BeNaAgSiSe4 (#82), uniaxial [110] strain of -1.6% by r²SCAN → lowest optical phonon at the zone centre (negative if imaginary) 40.13 cm⁻¹, mean electronic relative permittivity 5.880, long-wavelength refractive index (mean over directions) 2.425
ZrTiNi2Ge4 (#99), external pressure of 15 GPa by MACE-MPA-0 (machine-learned potential) → lowest optical phonon at the zone centre (negative if imaginary) 103.0 cm⁻¹